Calculated properties

Task: estimate the RPBE//r2SCAN+rVV10 result for the reaction O-H* + As(NMe2)3 → O-As(NMe2)2* + HNMe2 (first ligand exchange) on hydroxylated α-Al<sub>2</sub>O<sub>3</sub>(0001) slab carrying 15.3 bridging OH groups per square nanometre (1.37 nm² cell) (remark: not checked against measurements).
Answer: pre-reaction adsorption energy (negative = energetically favorable) 0.57 eV, reaction energy from separated reactants to separated products 0.63 eV, energy of reaction ΔE<sub>r</sub> at the most favourable site studied (reactants and products both separated) 0.50 eV and energy of reaction with all products still adsorbed, relative to the isolated reactants 2.14 eV

Q: What does r2SCAN+rVV10 give for the reaction WF6 → WF5* + F* (dissociative adsorption) on adsorbate-free monoclinic WO<sub>3</sub>(001) (1.08 nm² cell) (remark: not checked against measurements)?
A: The ΔE<sub>ads</sub> before reaction (negative if bound) is -0.68 eV, the product energy referenced to the separated reactants is -0.58 eV and the best-site reaction energy, separated reactants to product (best of the sites found) is -0.97 eV.

Task: estimate the r2SCAN+rVV10 result for the ligand transfer F* + AlCl3 → Cl* + AlFCl2, which hands Cl to a top Mg atom (originally bonded to 5 F) on MgF<sub>2</sub> (110) (1.58 nm² cell) (remark: not checked against measurements).
Answer: adsorption energy of the reactant in the initial state, negative when bound -2.46 eV

Q: What does HSE06-D3(BJ)//r2SCAN+rVV10 give for the etch step (*C)3CH + HF(g) → (*C)2CHF + *CH (HF breaking the C-C back bond) on diamond(111) bearing one H atom on each of its top C atoms (0.88 nm² cell) (remark: not checked against measurements)?
A: The energy of adsorption before reaction (negative = favourable) is -0.11 eV and the relative energy of the product (separated reactants = 0) is 5.06 eV.

Q: What does RPBE//r2SCAN+rVV10 give for the reaction SiH2I2(g) → SiH2I* + I* (dissociative adsorption; SiH2I goes to the Si rest atom and I to the Si adatom) at an adatom and the nearest rest atom (bare Si and bare Si) on clean Si(111)-2×2 with adatoms (1.54 nm² cell) (remark: not checked against measurements)?
A: The ΔE<sub>ads</sub> before reaction (negative if bound) is 0.16 eV and the product energy referenced to the separated reactants is -1.52 eV.

Q: What does HSE06-D3(BJ)//r2SCAN+rVV10 give for the reaction H2O(g) → OH* + H* (dissociative adsorption) at the two atoms of one dimer (bare Ge and bare Ge) on chlorine-passivated (2×1) reconstruction of the germanium (001) surface, outside the reaction site (2.56 nm² cell) (remark: not checked against measurements)?
A: The ΔE<sub>ads</sub> before reaction (negative if bound) is -1.10 eV and the product energy referenced to the separated reactants is -1.27 eV.

Q: What does HSE06-D3(BJ)//r2SCAN+rVV10 give for the etch step (*N)(*O)2Si(NH2) + HF(g) → (*N)(*O)2SiF + NH3(g) (HF replacing NH2, with a neighbouring group of the surface as the proton's relay) on amorphous Si<sub>2</sub>N<sub>2</sub>O with NH<sub>2</sub>, OH and NH surface densities of 1.7, 3.4 and 3.4 nm⁻², respectively (at the Si that starts bonded to O at 1.63, O at 1.64, N at 1.71 and N at 1.72 Å, whose 1.71 Å bond breaks, 1.18 nm² cell) (remark: not checked against measurements; one patch of a glass that a learned potential made; one site of one small amorphous model; the surface is metastable, as it has a lower form)?
A: The energy of adsorption before reaction (negative = favourable) is -0.92 eV.

Q: What does rev-vdW-DF2//r2SCAN+rVV10 give for the ligand transfer F* + AlCl(CH3)2 → Cl* + AlF(CH3)2, which hands Cl to a top Al atom (originally bonded to 6 F; already with 1 Cl in place of as many F) on (01-12) surface of α-AlF<sub>3</sub> at its hexacoordinate site (1.92 nm² cell) (remark: not checked against measurements)?
A: The adsorption energy of the reactant in the initial state, negative when bound is -1.92 eV.

Q: What does HSE06-D3(BJ)//r2SCAN+rVV10 give for the ligand transfer F* + TiCl4 → Cl* + TiFCl3, which hands Cl to a top In atom (originally bonded to 6 F; already with 2 Cl in place of as many F) on InF3(01-12) (1.17 nm² cell) (remark: not checked against measurements)?
A: The adsorption energy of the reactant in the initial state, negative when bound is -1.80 eV.

Task: estimate the rev-vdW-DF2//r2SCAN+rVV10 result for the etch step H(g) → H (on the site's neighbour Si), with the surface's Ge-Si parted (the first reaction of H• near the Ge-Si back bond of (*Si)2(*SiCl)GeCl) on Si0.5Ge0.5(100)-(2×1), with one Cl on each dimer atom (near the site: one Si that starts bonded to Si at 2.34, Ge at 2.39, Ge at 2.40 and Ge at 2.40 Å, 1.22 nm² cell) (remark: not checked against measurements; one random arrangement of the alloy).
Answer: energy of adsorption before reaction (negative = favourable) -0.08 eV and relative energy of the product (separated reactants = 0) -1.36 eV

Task: estimate the HSE06-D3(BJ)//r2SCAN+rVV10 result for the etch step *ZrBr + HBr(g) → *ZrBr-Br + H (on 1 O), where Br is shared with Zr (HBr splitting its H-Br bond; once the site has reacted with 1 HBr) on bare monoclinic ZrO<sub>2</sub>(001) slab (1.07 nm² cell) (remark: not checked against measurements; the surface is metastable, as it has a lower form).
Answer: energy of adsorption before reaction (negative = favourable) -0.55 eV and relative energy of the product (separated reactants = 0) -1.48 eV

Q: What does HSE06-D3(BJ)//r2SCAN+rVV10 give for the reaction CoCp(CO)2 → Co(C5H5)(CO)* + CO (neutral ligand's displacement) on hydroxylated monoclinic-phase HfO<sub>2</sub> (-111), OH site density 2.3 per nm² terminal plus 2.3 per nm² bridging (1.31 nm² cell) (remark: not checked against measurements)?
A: The ΔE<sub>ads</sub> before reaction (negative if bound) is -1.06 eV, the reaction energy from separated reactants to separated products is 0.51 eV, the energy of reaction from isolated reactants to isolated products, at the best site identified is 0.32 eV, the E(adsorbed products) − E(separated reactants), before desorption is -0.03 eV and the desorption energy of the volatile product is 0.54 eV.

Q: What does HSE06-D3(BJ)//r2SCAN+rVV10 give for the reaction H(g) + SiH2Cl* → SiH2* + HCl(g) (abstraction by a radical) at a surface Si atom on otherwise H-covered 4H-SiC(11-20) (a neighbouring C bears H, 1.07 nm² cell) (remark: not checked against measurements; the reference surface relaxed to a lower form)?
A: The ΔE<sub>ads</sub> before reaction (negative if bound) is -0.01 eV and the reaction energy from separated reactants to separated products is 0.07 eV.

Q: What does HSE06-D3(BJ)//r2SCAN+rVV10 give for the ligand transfer Cl* + Sn(acac)2 → acac* + SnCl(acac), which hands acac to a top Zn atom (originally bonded to 4 Cl) on δ-ZnCl2(100) (1.82 nm² cell) (remark: not checked against measurements)?
A: The adsorption energy of the reactant in the initial state, negative when bound is -0.83 eV, the energy of the adsorbed products relative to the separated reactants, before desorption is 0.25 eV and the reaction energy from the separated reactants to the separated products, in the surface's lowest form found is -0.13 eV.

Q: What does HSE06-D3(BJ)//r2SCAN+rVV10 give for the etch step (*O)3SiF + HF(g) → (*O)2SiF2 + *OH (HF breaking the Si-O back bond) on amorphous SiO2 with 4.1 OH per nm² (at a site where one Si atom starts bonded to F at 1.58, O at 1.60, O at 1.61, O at 1.63 Å, 1.45 nm² cell) (remark: not checked against measurements; one patch of a glass that a learned potential made; one site of one small amorphous model; the reference surface relaxed to a lower form; the surface is metastable, as it has a lower form)?
A: The adsorption energy of the reactant in the initial state, negative when bound is -0.53 eV.

Q: What does ωB97M-V//r2SCAN+rVV10 give for the reaction Al(CH3)3(g) + NH2* → NH(Al(CH3)2)* + CH4(g) (exchange with a surface group; the two bonds swap partners) at a surface Al atom on AlN (10-10) surface, otherwise clean (a neighbouring N bears H, 1.23 nm² cell) (remark: not checked against measurements)?
A: The ΔE<sub>ads</sub> before reaction (negative if bound) is -2.36 eV, the reaction energy from separated reactants to separated products is -2.60 eV, the E(adsorbed products) − E(separated reactants), before desorption is -2.98 eV and the desorption energy of the volatile product is 0.38 eV.